Q: What does PBEsol give for tetragonal Zr2RuZn intermetallic in P4/mmm?
A: The bulk modulus B0 is 149 GPa.

Q: What does HSE06 give for orthorhombic ordered W0.375Mo0.625 in Pmm2?
A: The bulk modulus B0 is 304 GPa.

Task: estimate the PBEsol result for orthorhombic Fe5Al6 intermetallic in Immm.
Answer: bulk modulus B0 151 GPa

Task: estimate the PBEsol result for trigonal beryllium zinc telluride BeZn2Te3 in P3m1.
Answer: bulk modulus B0 53 GPa

Q: What does MEAM (force field) give for tetragonal CrFeCo2 intermetallic in I-4m2?
A: The bulk modulus B0 is 200 GPa.

Task: estimate the PBEsol result for CaAsP in Pm (remark: doubtful: the cells may differ in a second way, such as a distortion that only some of them made, so their differences needn't come from the stated change).
Answer: bulk modulus B0 52 GPa

Q: What does rVV10 give for HfSn2S2Se4 in C2/m?
A: The bulk modulus B0 is 33 GPa.

Task: estimate the PET-OMat-S (machine-learned potential) result for monoclinic Ag2In2SSe2Te in C2.
Answer: bulk modulus B0 42 GPa